According to r²SCAN+D3(BJ), ordered GaSe0.5S0.5 (No. 12) has an electron effective mass of 0.18 m_0. According to PBEsol+D3(BJ), SSeSn (No. 12) (remark: doubtful) has an electron effective mass of 0.29 m_0. At the optB88-vdW level, InGaSe2 (R3m) shows an electron effective mass of 0.07 m_0. According to PBEsol, Ge2OS5Sn (No. 1) has an electron effective mass of 0.38 m_0. At the PBE+D3(BJ) level, an isolated sheet of ordered W0.5Mo0.5Se2 (No. 59) (layer count 2) (remark: doubtful) shows an electron effective mass of 0.95 m_0. At the PBEsol level, Al2NbO8Ta (No. 8) shows an electron effective mass of 2.44 m_0. At the BLYP level, Al5N6Y (No. 12) (remark: doubtful) shows an electron effective mass of 0.42 m_0. According to PBE+D3(BJ), Br2NbSSe (No. 8) (remark: doubtful) has an electron effective mass of 1.35 m_0. At the PBE+D3 level, Al4AsIn8P10Sb (No. 8) shows an electron effective mass of 0.08 m_0. According to PBE, Ba4HfO12Sn2Zr (No. 139) has an electron effective mass of 0.29 m_0. At the PBE level, ClI3Tl2Zn (No. 4) shows an electron effective mass of 0.62 m_0. At the PBEsol level, HfGeSi4N8 (Pm) shows an electron effective mass of 0.54 m_0. According to MS2, K4NbS12Ta3 (No. 160) has an electron effective mass of 0.49 m_0. At the LDA level, an isolated sheet of ordered Sn0.5Ge0.5Se (No. 26) (layer count 3) shows an electron effective mass of 0.37 m_0. At the r²SCAN+D3(BJ) level, B3InN4 (No. 215) shows an electron effective mass of 0.84 m_0. According to r2SCAN, Cl6KRbSr2 (No. 65) has an electron effective mass of 0.46 m_0. At the PBE+D4 level, CaH4Mg (No. 11) shows an electron effective mass of 0.78 m_0. According to LDA, GeN4O2Si2Zr (No. 1) has an electron effective mass of 1.42 m_0. At the PBE level, Co3LiNa2O6 (No. 12) shows an electron effective mass of 2.04 m_0. According to WC, HfZrTi2S8 (P2) (remark: doubtful: the gap is so narrow that the bands may be inverted) has an electron effective mass of 1.37 m_0. At the PBEsol level, ordered CsBr0.75Cl0.25 (No. 229) shows an electron effective mass of 0.30 m_0. At the PBEsol level, LuO3Y (No. 161) shows an electron effective mass of 0.43 m_0. At the LDA level, Cd3S2Te2Zn (No. 35) shows an electron effective mass of 0.08 m_0. At the PBE level, Br2Cs3I2Rb (No. 166) shows an electron effective mass of 0.36 m_0. According to PBE, Na3BiO4 (P2/c) has an electron effective mass of 0.36 m_0. According to r2SCAN, O6S2Si (No. 14) has an electron effective mass of 1.98 m_0. At the PBE level, CdMgMo2O8 (No. 3) shows an electron effective mass of 1.59 m_0. According to GLLB-SC, 2H-MoTe2 (P63/mmc) has an electron effective mass of 0.49 m_0. According to SCAN, AsBiLi2O6 (No. 146) has an electron effective mass of 0.51 m_0. According to mBJ, Al3InN10Sc6 (No. 38) has an electron effective mass of 0.40 m_0. At the PBEsol+D3(BJ) level, an isolated sheet of InTe (No. 160) (layer count 3) (remark: doubtful) shows an electron effective mass of 0.11 m_0. At the PBEsol level, AgAlF6KRb (No. 216) shows an electron effective mass of 0.53 m_0.